Calculated properties

transition-state theory with Eckart tunneling on PW6B95-D3(BJ)//ωB97X-D3(BJ) gives the gas-phase reaction in which NH₃ adds oxidatively to the acetylacetonato complex Rh(acac)(CO) to produce RhH(acac)(NH₂)(CO) (acac: acetylacetonate) (remark: the same calculation in ωB97M-V missed its lab check on rates; may be far slower at low pressure; the pair may be trapped as a complex) a log10 k at 100 °C (high-pressure limit, k in cm³ molecule⁻¹ s⁻¹) of -15.0, a log10 k at 200 °C (high-pressure limit, k in cm³ molecule⁻¹ s⁻¹) of -14.7, a log10 k at 300 °C (high-pressure limit, k in cm³ molecule⁻¹ s⁻¹) of -14.5 and a log10 k at 400 °C (high-pressure limit, k in cm³ molecule⁻¹ s⁻¹) of -14.3.
RPBE + transition-state theory with r2SCAN vibrations gives the V_Si defect in palladium monosilicide (Pnma) (remark: the same calculation in r2SCAN missed its lab check on diffusion in compounds) a log₁₀ of the defect's own diffusivity parallel to c (cm²/s, not multiplied by defect concentration) at 300 °C of -10.1.